B3LYP-D4/C-PCM run on fourth transition state in the aqueous cleavage of the W-N bond of WO2(OH)-NHWO2OH (a cluster model of the oxidised surface of a nitride of W) by HO2⁻ (keeping its O-O bond), 3 further explicit waters, etchant at 1 mol/L, a path on which the metal first binds the new group; at this point: W-N breaks finished: distance between the central W and the leaving N = 3.128 Å, magnitude of the imaginary wavenumber = 60 cm⁻¹